Compound  Space group  Method  Result  experiment
C8H12Se4  #2  rVV10  G_VRH 3.45 GPa; modulus of elasticity (Hill average) 9.42 GPa; Poisson's ratio (Voigt–Reuss–Hill average) 0.367  -
ordered Si0.5Ge0.5  #156  DFT-PBEsol  G_VRH 56.88 GPa; modulus of elasticity (Hill average) 138.4 GPa; elastic stiffness coefficient c11 165.7 GPa; elastic stiffness coefficient c12 47.14 GPa; elastic stiffness coefficient c13 31.71 GPa  -
SrZrNi2Sb2  R3m  SevenNet-0 (machine-learned potential)  G_VRH 25.03 GPa; modulus of elasticity (Hill average) 66.42 GPa; elastic stiffness coefficient c11 111.8 GPa; elastic stiffness coefficient c12 56.05 GPa; elastic stiffness coefficient c13 44.57 GPa; elastic stiffness coefficient c33 76.77 GPa  -
ordered Cd0.25Zn0.75S0.5Te0.5  #160  Stillinger-Weber (force field)  G_VRH 30.90 GPa; modulus of elasticity (Hill average) 82.79 GPa; elastic stiffness coefficient c11 148.0 GPa; elastic stiffness coefficient c12 73.72 GPa; elastic stiffness coefficient c13 56.61 GPa; elastic stiffness coefficient c33 115.3 GPa  -
RbLiPtF6  #149  DFT-PBEsol  G_VRH 11.39 GPa; modulus of elasticity (Hill average) 29.86 GPa; elastic stiffness coefficient c11 40.90 GPa; elastic stiffness coefficient c12 18.33 GPa; elastic stiffness coefficient c13 18.86 GPa  -
ordered BaPdSe0.5S1.5  #2  MACE-MPA-0+D3(BJ) (machine-learned potential)  G_VRH 17.28 GPa; modulus of elasticity (Hill average) 45.91 GPa; Γ-point frequency of the computational cell's topmost phonon branch 322.8 cm⁻¹; energy relative to the Pm ordering -2.226 meV atom⁻¹; Poisson's ratio (Voigt–Reuss–Hill average) 0.328; longitudinal wave velocity of the polycrystalline aggregate 3.530 km/s  -
Mg4Ta4FeRu3Ni4  #215  PET-OMat-S (machine-learned potential)  G_VRH 56.48 GPa; modulus of elasticity (Hill average) 152.3 GPa; elastic stiffness coefficient c11 206.0 GPa; elastic stiffness coefficient c12 148.8 GPa; elastic stiffness coefficient c44 88.82 GPa; Poisson's ratio (Voigt–Reuss–Hill average) 0.349  -
SrZn2O3  #71  rigid-ion Morse (force field)  G_VRH 59.79 GPa; modulus of elasticity (Hill average) 154.6 GPa; Poisson's ratio (Voigt–Reuss–Hill average) 0.293; longitudinal wave velocity of the polycrystalline aggregate 5.786 km/s; polycrystalline transverse sound velocity 3.129 km/s; Debye temperature from elastic constants 453.2 K  -
Ge2BiSbTe5  #1  PET-MAD-S 1.6 (machine-learned potential)  G_VRH 14.99 GPa; modulus of elasticity (Hill average) 36.99 GPa; Poisson's ratio (Voigt–Reuss–Hill average) 0.234; longitudinal wave velocity of the polycrystalline aggregate 2.630 km/s; polycrystalline transverse sound velocity 1.549 km/s; Debye temperature from elastic constants 159.5 K  -
Lu2Pt3PdGa2  #156  MACE-MPA-0 (machine-learned potential)  G_VRH 39.72 GPa; modulus of elasticity (Hill average) 107.6 GPa; elastic stiffness coefficient c11 179.1 GPa; elastic stiffness coefficient c12 113.9 GPa; elastic stiffness coefficient c13 83.13 GPa; elastic stiffness coefficient c33 189.6 GPa  -
Ag2Zn2AlGaS6  P1  PET-OMAD-S+D3(BJ) (machine-learned potential)  G_VRH 23.80 GPa; modulus of elasticity (Hill average) 64.78 GPa; Poisson's ratio (Voigt–Reuss–Hill average) 0.361; longitudinal wave velocity of the polycrystalline aggregate 4.950 km/s; polycrystalline transverse sound velocity 2.309 km/s; Debye temperature from elastic constants 286.6 K  -
cinnabar (HgS)  P3221  vdW-DF3-opt1  G_VRH 14.33 GPa; modulus of elasticity (Hill average) 36.11 GPa; elastic stiffness coefficient c11 40.94 GPa; elastic stiffness coefficient c12 10.68 GPa; elastic stiffness coefficient c13 18.66 GPa  C11 = 35 GPa (α, 300 K), C12 = 7.02 GPa (α (cinnabar), single crystal, constant electric field), C13 = 8.66 GPa (α (cinnabar), single crystal, constant electric field)
TiRh3B  #221  DFT-PBEsol  G_VRH 107.6 GPa; modulus of elasticity (Hill average) 281.1 GPa; elastic stiffness coefficient c11 457.3 GPa; elastic stiffness coefficient c12 133.9 GPa; elastic stiffness coefficient c44 81.46 GPa; Poisson's ratio (Voigt–Reuss–Hill average) 0.306  -
Ta5VSi4  #83  PET-OMat-S (machine-learned potential)  G_VRH 114.8 GPa; modulus of elasticity (Hill average) 289.4 GPa; elastic stiffness coefficient c11 340.7 GPa; elastic stiffness coefficient c12 127.7 GPa; elastic stiffness coefficient c13 142.8 GPa; elastic stiffness coefficient c33 306.3 GPa  -
HfTi2Fe3Ir3Ga3  #44  PET-OMat-S (machine-learned potential)  G_VRH 96.57 GPa; modulus of elasticity (Hill average) 249.4 GPa; Poisson's ratio (Voigt–Reuss–Hill average) 0.291; longitudinal wave velocity of the polycrystalline aggregate 5.191 km/s; polycrystalline transverse sound velocity 2.817 km/s; Debye temperature from elastic constants 388.6 K  -
Y4Pd3Pt  #123  MACE-MPA-0 (machine-learned potential)  G_VRH 29.97 GPa; modulus of elasticity (Hill average) 80.45 GPa; elastic stiffness coefficient c11 124.9 GPa; elastic stiffness coefficient c12 65.58 GPa; elastic stiffness coefficient c13 64.40 GPa; elastic stiffness coefficient c33 126.1 GPa  -
MgRu2CoC  #123  SevenNet-l3i5 (machine-learned potential)  G_VRH 62.45 GPa; modulus of elasticity (Hill average) 171.4 GPa; elastic stiffness coefficient c11 366.5 GPa; elastic stiffness coefficient c12 145.0 GPa; elastic stiffness coefficient c13 167.9 GPa; elastic stiffness coefficient c33 323.1 GPa  -
Sr2AuCuP2  #187  PET-OMat-S (machine-learned potential)  G_VRH 35.92 GPa; modulus of elasticity (Hill average) 90.47 GPa; elastic stiffness coefficient c11 132.5 GPa; elastic stiffness coefficient c12 44.03 GPa; elastic stiffness coefficient c13 38.02 GPa; elastic stiffness coefficient c33 78.50 GPa  -
HfSn2PtS8  #12  PET-OMAD-S (machine-learned potential)  G_VRH 24.27 GPa; modulus of elasticity (Hill average) 59.91 GPa; Poisson's ratio (Voigt–Reuss–Hill average) 0.234; longitudinal wave velocity of the polycrystalline aggregate 3.580 km/s; polycrystalline transverse sound velocity 2.109 km/s; Debye temperature from elastic constants 248.3 K  -
TiNiGe  #189  PET-OMat-S (machine-learned potential)  G_VRH 70.51 GPa; modulus of elasticity (Hill average) 183.4 GPa; elastic stiffness coefficient c11 235.7 GPa; elastic stiffness coefficient c12 101.6 GPa; elastic stiffness coefficient c13 124.4 GPa; elastic stiffness coefficient c33 204.9 GPa  -
Hf2ZrNi4Ge2Si2  #71  PET-OMat-S (machine-learned potential)  G_VRH 91.05 GPa; modulus of elasticity (Hill average) 229.3 GPa; Poisson's ratio (Voigt–Reuss–Hill average) 0.259; longitudinal wave velocity of the polycrystalline aggregate 5.523 km/s; polycrystalline transverse sound velocity 3.150 km/s; Debye temperature from elastic constants 426.9 K  -
SrSiV2O8  #164  PET-MAD-S 1.6+D3(BJ) (machine-learned potential)  G_VRH 44.23 GPa; modulus of elasticity (Hill average) 114.5 GPa; Poisson's ratio (Voigt–Reuss–Hill average) 0.294; longitudinal wave velocity of the polycrystalline aggregate 6.473 km/s; polycrystalline transverse sound velocity 3.493 km/s; Debye temperature from elastic constants 491.3 K  -
TaVCN  #166  SevenNet-0 (machine-learned potential)  G_VRH 59.14 GPa; modulus of elasticity (Hill average) 164.1 GPa; elastic stiffness coefficient c11 320.4 GPa; elastic stiffness coefficient c12 228.6 GPa; elastic stiffness coefficient c13 196.0 GPa; elastic stiffness coefficient c33 303.2 GPa  -
Pb2Sn4ZnCdTe8  Fmmm  PET-MAD-S 1.6 (machine-learned potential)  G_VRH 19.12 GPa; modulus of elasticity (Hill average) 49.30 GPa; Poisson's ratio (Voigt–Reuss–Hill average) 0.289; longitudinal wave velocity of the polycrystalline aggregate 3.054 km/s; polycrystalline transverse sound velocity 1.664 km/s; Debye temperature from elastic constants 175.2 K  -
HgTlN3O6  #146  SevenNet-l3i5 (machine-learned potential)  G_VRH 3.95 GPa; modulus of elasticity (Hill average) 10.87 GPa; elastic stiffness coefficient c11 16.63 GPa; elastic stiffness coefficient c12 10.63 GPa; elastic stiffness coefficient c13 15.54 GPa; elastic stiffness coefficient c33 25.78 GPa  -
BaCuTe2  #129  PET-MAD-S 1.6 (machine-learned potential)  G_VRH 12.35 GPa; modulus of elasticity (Hill average) 33.49 GPa; elastic stiffness coefficient c11 52.84 GPa; elastic stiffness coefficient c12 43.58 GPa; elastic stiffness coefficient c13 23.63 GPa; elastic stiffness coefficient c33 63.26 GPa  -
CeMnFeGe2  I-4m2  MACE-MPA-0 (machine-learned potential)  G_VRH 49.31 GPa; modulus of elasticity (Hill average) 125.6 GPa; elastic stiffness coefficient c11 141.0 GPa; elastic stiffness coefficient c12 60.57 GPa; elastic stiffness coefficient c13 75.06 GPa; elastic stiffness coefficient c33 126.8 GPa  -
K2LiSb  #63  DFT (r2SCAN)  G_VRH 9.26 GPa; modulus of elasticity (Hill average) 23.26 GPa; Poisson's ratio (Voigt–Reuss–Hill average) 0.256; longitudinal wave velocity of the polycrystalline aggregate 3.415 km/s; polycrystalline transverse sound velocity 1.955 km/s  -
ordered Cd0.5Zn0.25Hg0.25Te  #25  MACE-MPA-0 (machine-learned potential)  G_VRH 14.14 GPa; modulus of elasticity (Hill average) 37.60 GPa; Γ-point frequency of the computational cell's topmost phonon branch 156.7 cm⁻¹; Poisson's ratio (Voigt–Reuss–Hill average) 0.329; longitudinal wave velocity of the polycrystalline aggregate 3.057 km/s; polycrystalline transverse sound velocity 1.542 km/s  -
Fe4IrCoSi2  #115  SevenNet-l3i5 (machine-learned potential)  G_VRH 51.72 GPa; modulus of elasticity (Hill average) 146.0 GPa; elastic stiffness coefficient c11 396.9 GPa; elastic stiffness coefficient c12 170.8 GPa; elastic stiffness coefficient c13 264.9 GPa; elastic stiffness coefficient c33 277.7 GPa  -
Sr4CaS5  I4/mmm  PET-OMat-S (machine-learned potential)  G_VRH 33.16 GPa; modulus of elasticity (Hill average) 81.51 GPa; elastic stiffness coefficient c11 92.06 GPa; elastic stiffness coefficient c12 37.66 GPa; elastic stiffness coefficient c13 20.44 GPa; elastic stiffness coefficient c33 110.0 GPa  -
Sr3Cd2P4  #12  DFT (r2SCAN)  G_VRH 33.19 GPa; modulus of elasticity (Hill average) 82.71 GPa; Poisson's ratio (Voigt–Reuss–Hill average) 0.246; longitudinal wave velocity of the polycrystalline aggregate 4.662 km/s; polycrystalline transverse sound velocity 2.706 km/s; Debye temperature from elastic constants 306.2 K  -